DFT results

Q: What does r²SCAN+rVV10 give for CsScI3 (P63/mmc) (remark: the crystal is unstable)?
A: The energy to give off solid I is 1.95 eV per atom.

Task: estimate the r2SCAN result for Zr4CdBa3O12 (R3, rhombohedral).
Answer: formation energy -3.34 eV per atom

Q: What does HSE06+D3 give for YNaCs2I6 (Fm-3m, cubic)?
A: The formation energy is -1.65 eV per atom.

Q: What does r²SCAN+D4 give for C5H10O3Se2 (P1, triclinic)?
A: The theoretical least direct gap is 3.21 eV.

Task: estimate the PBE result for orthorhombic CaZrO3 (Pnma).
Answer: theoretical least direct gap 4.00 eV

Q: What does HSE06 give for Ge2H6BrCl (Pmc21, orthorhombic)?
A: The theoretical least direct gap is 5.57 eV.

Task: estimate the HSE06 result for CaBeC2O6 (Ibam, orthorhombic).
Answer: magnetic moment 0.00 μB per atom

Task: estimate the r2SCAN result for PtRbCs (Pnma, orthorhombic).
Answer: theoretical band gap 1.88 eV

Q: What does HSE06 give for petedunnite (ZnCaSi2O6)?
A: The theoretical least direct gap is 6.36 eV.

Q: What does r2SCAN give for Heusler Ni2MnSn (Fm-3m)?
A: The largest atomic moment is 3.84 μB, the magnetisation is 0.95 T, the size of the spin polarisation at Fermi level is 22 % and the lead of parallel spins over the best other order is 74 meV per magnetic atom.
Measurements on it find a saturation magnetisation of 0.754 T (full Heusler, approximate value).

Task: estimate the r²SCAN+U result for Cr2LiF6 (Cccm, orthorhombic).
Answer: magnetic moment 0.00 μB per atom

Q: What does r²SCAN+U give for CoF4 (cobalt tetrafluoride) (Cmce, orthorhombic)?
A: The formation energy is -1.60 eV per atom.

Q: What does r²SCAN+U+rVV10 give for CsFeCl4 (P21/c)?
A: The density is 3.30 g/cm³.
Measurements on CsFeCl4 (BaSO4 type, Pnma) find a density of 2.74 g/cm³ (single crystal).

Q: What does r²SCAN+U give for CoAg2Cl6 (P-1, triclinic)?
A: The formation energy is -0.68 eV per atom.

Q: What does r2SCAN give for HfScNaO4 (Amm2, orthorhombic)?
A: The formation energy is -3.33 eV per atom.

Q: What does PBEsol+DMFT at 600 K give for cubic Mn7LaO12 (double counting: following, kelvin: 600)?
A: The magnetic ions' share of the states at the poorer edge of the gap by DMFT, taken as 0 if there is no gap or a wide band sets it is 0.0 % and the mean lasting moment of the Mn atoms by DMFT is 3.9 μB.